Computed values

Compound  System  Functional  Remark  Molecular adsorption energy (negative if bound) [eV]
Cu2O(100) with 5.6 bridging OH per nm² (a model of copper's native oxide), carrying the product of O-H* + RuCpEt(CO)2 → O-RuEt(CO)2* + CpH  H2 adsorbed, 1.43 nm² cell  r2SCAN+rVV10  not checked against measurements; the precursor's own reaction is doubtful  -0.09
clean (100) surface of TiN  MoO2Cl2 adsorbed on a full inhibitor layer of iodoethane (bound by EtI → C2H5* + I*; 1.7 per nm²), slab cell with a surface area of 1.78 nm²  r2SCAN+rVV10  not checked against measurements  -3.67
bare Ru(0001)  TiBr4 adsorbed on a full inhibitor layer of butanethiol (bound by BuSH → C4H9S* + ½ H2; 5.7 per nm²), 1.57 nm² cell  optB88-vdW//r2SCAN+rVV10  not checked against measurements  -0.85
amorphous Al2O3 with 7.2 OH per nm², carrying the product of O-H* + MoCp2H2 → O-MoH2(C5H5)* + CpH  H2 adsorbed, slab cell with a surface area of 1.11 nm²  HSE06-D3(BJ)//r2SCAN+rVV10  not checked against measurements; one patch of a glass that a learned potential made; the slab has a lower form  -0.13
clean (111) facet of Cu  Co(CO)3(NO) adsorbed on a full inhibitor layer of aniline (bound by aniline → C6H6N* + ½ H2; 5.4 per nm²), slab cell with a surface area of 1.48 nm²  optB88-vdW//r2SCAN+rVV10  not checked against measurements  -0.39
bare W(110)  (cyclopentadienyl)tris(dimethylamido)hafnium adsorbed on a full inhibitor layer of aniline (bound by aniline → C6H6N* + ½ H2; 2.7 per nm²), 1.48 nm² cell  r2SCAN+rVV10  not checked against measurements  -0.97
amorphous SiO2 with 4.1 OH per nm²  trimethylgallium adsorbed on a full inhibitor layer of (dimethylamino)trimethylsilane (bound by SiMe3(NMe2) + H* → SiC3H9* + C2H7N; 2.8 per nm²), less one molecule per cell,, 1.45 nm² cell  rev-vdW-DF2//r2SCAN+rVV10  not checked against measurements; one patch of a glass that a learned potential made; the slab has a lower form  -0.48
hydroxyl-covered (-111) face of monoclinic-phase HfO2 with 2.3 singly coordinated and 2.3 bridging OH species per nm²  bis(ethylcyclopentadienyl)ruthenium adsorbed, slab cell with a surface area of 1.31 nm²  r2SCAN+rVV10  not checked against measurements  -1.15
bare Mo(110)  MoF6 adsorbed on a full inhibitor layer of butanethiol (bound by BuSH → C4H9S* + ½ H2; 5.9 per nm²), 1.54 nm² cell  r2SCAN+rVV10  not checked against measurements; the adsorbed precursor is ionized, so this holds only at about one per cell  -1.55
amorphous MoO3, OH coverage 4.1 nm⁻² (native MoOx model)  bis(ethylcyclopentadienyl)ruthenium adsorbed on a full inhibitor layer of bis(dimethylamino)dimethylsilane (bound by SiMe2(NMe2)2 + H* → SiC4H12N* + C2H7N; 2.0 per nm²), less one molecule per cell,, slab cell with a surface area of 1.46 nm²  optB88-vdW//r2SCAN+rVV10  not checked against measurements; one patch of a glass that a learned potential made; the adsorbed precursor is ionized, so this holds only at about one per cell  -1.31
H-terminated Ge(100)-(2×1), one H per surface dimer atom  aniline adsorbed, slab cell with a surface area of 1.28 nm²  ωB97M-V//r2SCAN+rVV10  not checked against measurements  -0.47
rutile SnO2(110) with 4.7 nm⁻² terminal OH and 4.7 nm⁻² bridging OH  MoF6 adsorbed, slab cell with a surface area of 1.29 nm²  r2SCAN+rVV10  not checked against measurements; includes a surface proton's move; sensitive to the slab's thickness  -1.28
amorphous TiO2 with 4.1 OH per nm², carrying the product of O-H* + Ru(acac)3 → O-Ru(acac)2* + Hacac  H2 adsorbed, 1.46 nm² cell  rev-vdW-DF2//r2SCAN+rVV10  not checked against measurements; one patch of a glass that a learned potential made; the precursor's own reaction is doubtful  -0.10
θ-TaN(0001) slab with a complete layer of NH sitting where the next N atoms would be  Mo(CO)6 adsorbed, slab cell with a surface area of 0.89 nm²  rev-vdW-DF2//r2SCAN+rVV10  not checked against measurements; its electronic state is in doubt  -0.35